DFT results

We ran r2SCAN+rVV10 on ZrCl4 on an amorphous Si2N2O substrate functionalized with NH2 (1.7/nm²), OH (3.4/nm²) and NH (3.4/nm²) (associative (non-dissociative) adsorption at 0.85 nm⁻²) (remark: one small patch, and a learned potential made the glass; the surface is metastable, as it has a lower form) and found that its net Bader charge of the adsorbate is -0.12 e and its ΔE_vac on adsorption is 1.15 eV.
When a C interstitial defect in α-quartz silica (P3_221) (charge +1, spin 1/2, about C1 symmetry, nucleus: Si with 3 O at 1.58 to 1.59 Å and 1 C at 2.00 Å, 2.64 Å from the atom with the most spin) is calculated with HSE (remark: a lower, rearranged state exists; the isotropic part lacks core polarization), the ²⁹Si isotropic hyperfine coupling constant is -158 MHz and the A_dip(²⁹Si) (A∥ = A_iso + 2A_dip) is -15.2 MHz.
We ran r²SCAN on the intrinsic stacking fault (ISF) on (111) in silicon carbide (F-43m) (at a hole carrier density nh of 2×10^20 cm^-3) and found that its expansion normal to the fault plane is 0.019 angstrom.
When the reaction HfCl4 → HfCl3* + Cl* at a full inhibitor layer of benzaldehyde (bound by benzaldehyde → C7H5O* + ½ H2; 2.0 per nm²), less one molecule per cell, on bare W(110) (1.48 nm² cell) is calculated with r2SCAN+rVV10, the Hf–Cl distance of the forming or breaking bond in the activated complex is 2.93 angstrom and the Cl–W distance of the forming or breaking bond in the activated complex is 2.58 angstrom.
We ran HSE06 on r2SCAN geometries on an In atom (bonded to 6 O at 2.05 to 2.35 Å) in amorphous In-Ga-Zn-O (In:Ga:Zn = 4:1:1) (non-defective cell, melt-quench realization 2) (remark: such values missed their lab check, which had only other elements; a learned potential made the glass; the sign means little, as η is near 1) and found that its quadrupole coupling constant C_Q of ¹¹⁵In is -235 MHz.
We ran r2SCAN+rVV10 on SiMe4 adsorbed on bare Rh(111) (associative (non-dissociative) adsorption at 1.01 nm⁻²) and found that its min. d(H–Rh), adsorbate H to surface Rh is 1.97 angstrom, its maximum change in C–H bond length upon adsorption is 0.034 angstrom and its maximum change in Si–C bond length upon adsorption is 0.014 angstrom.
When the reaction Hf* + Hacnac(g) → Hf(acnac)* + H* (on O) (acnac = 4-iminopent-2-en-2-olate) at a top Hf atom (originally bonded to 5 O) on bare amorphous HfO2 (1.19 nm² cell) is calculated with rev-vdW-DF2//r2SCAN+rVV10 (remark: not checked against measurements; one patch of a glass that a learned potential made), the reaction energy for uptake of the ligand is -2.63 eV.
We ran rev-vdW-DF2 on SiCl3N(CH3)2* → N(CH3)2* + SiCl3* on Ni/Si-terminated NiSi(111) (remark: not checked against measurements) and found that its reaction energy with each species adsorbed separately is -1.07 eV.